DFT results

At the optPBE-vdW level, neutral Ta on the Ni site (TaNi) in Ta2Pd9Ni (P4/mmm, no. 123) (48 atoms/cell) shows a mean density of states in a window of roughly ±0.4 eV centred on EF of 0.745 states/eV per atom, a spin polarisation near the Fermi level of -23.47 %, a total magnetic moment per cell of 1.768 μ_B and a maximum site-projected spin moment of 0.553 μ_B. At the r²SCAN level, Mg4HfZr3Cu3AgIn4 (R3m) (remark: doubtful) shows a mean density of states in a window of roughly ±0.4 eV centred on EF of 0.462 states/eV per atom. According to rMGGAC, NiZnGa (P42/mmc, no. 131) has a mean density of states in a window of roughly ±0.4 eV centred on EF of 0.361 states/eV per atom. At the PBEsol level, neutral P on the Pd site (PPd) (11-fold site) in ScPd7P2 (I4/mmm, no. 139) (30 atoms/cell) shows a mean density of states in a window of roughly ±0.4 eV centred on EF of 0.421 states/eV per atom.